Simulation summary

1. orthorhombic MnRhNiIn in Pmmm, #47: DFT (LDA) formation energy -0.07 eV atom⁻¹
2. tetragonal Sr₂Mg₅Si₃ in P4mm, #99: BEEF-vdW formation energy -0.26 eV atom⁻¹
3. Pt3Rh2CuAl6 in Cmmm: PET-OMat-S (machine-learned potential) formation energy -0.88 eV atom⁻¹
4. hexagonal Co₃Pd in P-6m2, #187, FM state: WC formation energy 0.09 eV atom⁻¹
5. orthorhombic Ti₂AuAg in Pmma, #51: DFT (r2SCAN) formation energy -0.28 eV atom⁻¹
6. NbMo in R-3m: DFT-PBEsol formation energy 0.27 eV atom⁻¹
7. ZnIrBr6 in R-3: vdW-DF-C09 (remark: doubtful: it includes the strain energy of another functional's geometry) formation energy -0.75 eV atom⁻¹
8. orthorhombic Sn₂SSe₃ in Pmm2, #25: rVV10 formation energy -0.22 eV atom⁻¹